crystal  system  method  remark  result
amorphous HfO2 surface with 6.7 OH groups per nm²  band of the O-H stretch of hydrogen-bonded OH bonded to two Hf (one mode per cell) at the reacting site before the step O-HfCl3* + H2O → O-HfCl2(OH)* + HCl (earlier: HfCl4 binds at O-H and loses Cl as HCl), 1.2 nm² cell  GGA-PBEsol  not checked against measurements; one small patch, and a learned potential made the glass  infrared intensity (per cell, field normal to the surface) 300 km/mol
bare Si(001) slab with the (2×1) reconstruction  band of the Si-H stretch of SiH2 bonded to Cl and Ge (2 modes per cell) at the reacting site after the step SiH3Cl(g) → SiH2Cl* + H* (at the two atoms of one dimer (bare Si and bare Ge)), 2.4 nm² cell  rev-vdW-DF2  not checked against measurements; the product may have lower forms  infrared intensity (per cell, field normal to the surface) 28 km/mol
(0001) surface of β-Si3N4 bearing 6.0 NH2 and 6.0 NH per square nanometer  band of the rock of NH2 bonded to Si (mixed with the bend of NH bonded to two Si; the lower in wavenumber of 2 such; one mode per cell) at the reacting site before the step N-MoF5* + N2H4 → N-MoF4(NHNH2)* + HF (earlier: MoF6 binds at N-H and loses F as HF; one surface proton had also moved), 1.5 nm² cell  GGA-PBEsol  not checked against measurements; rough, from few k-points  infrared intensity (per cell, summed over both in-plane directions) 150 km/mol
α-cristobalite SiO2(101) surface with 4.9 single silanol groups per nm²  band of the symmetric C-H stretch of CH3 bonded to C (one mode per cell) at the reacting site after the step O-SiMe3* + ZnEt2 → O-ZnEt* + SiMe3Et (earlier: SiMe3(NMe2) binds at O-H and loses NMe2 as HNMe2), 1.6 nm² cell  r2SCAN+rVV10  not checked against measurements; the product may have lower forms  infrared intensity (per cell, field normal to the surface) 0.1 km/mol
adsorbate-free Mo(110)  band of the rock of CH3 bonded to three Mo (mixed with the torsion of CH3 bonded to three Mo; the lower in wavenumber of 2 such; one mode per cell) at the reacting site before the step Me* + H* → CH4 (earlier: CH4 dissociates at a bond to H), 1.1 nm² cell  rev-vdW-DF2  not checked against measurements  infrared intensity (per cell, field normal to the surface) 0.0 km/mol
amorphous InGaZnO4 surface with 6.9 OH groups per nm²  band of the O-H stretch of OH bonded to Ga (one mode per cell) at the reacting site before the step O-H* + TiCl4 → O-TiCl3* + HCl, 1.2 nm² cell  GGA-PBEsol  not checked against measurements; one small patch, and a learned potential made the glass  infrared intensity (per cell, field normal to the surface) 11 km/mol
hydroxylated α-Al2O3(0001) (15.3 bridging OH/nm²)  band of the umbrella of CH3 bonded to Al (2 modes per cell) at the reacting site after the step O-SiMe3* + AlMe3 → O-AlMe2* + SiMe4 (earlier: SiMe3(NMe2) binds at O-H and loses NMe2 as HNMe2), 1.4 nm² cell  rev-vdW-DF2  not checked against measurements; the product may have lower forms  infrared intensity (per cell, field normal to the surface) 31 km/mol
Si0.5Ge0.5(100) surface with OH on the dimer Si and H on the dimer Ge, in a zigzag pattern along each row  band of the antisymmetric Si-O stretch of O bonded to two Si (one mode per cell) at the reacting site after the step O-H* + SiMe3(NMe2) → O-SiMe3* + HNMe2, 1.2 nm² cell  r2SCAN+rVV10  not checked against measurements; one random arrangement of the alloy; the product may have lower forms  infrared intensity (per cell, field normal to the surface) 190 km/mol
adsorbate-free Ru(0001)  band of the bend of CH bonded to two C and Ru (the 4th highest in wavenumber of 4 such; 2 modes per cell) at the reacting site after the step Cu(acac)2 → Cu(acac)* + acac*, 1.0 nm² cell  r2SCAN+rVV10  not checked against measurements; the product may have lower forms  infrared intensity (per cell, field normal to the surface) 4.6 km/mol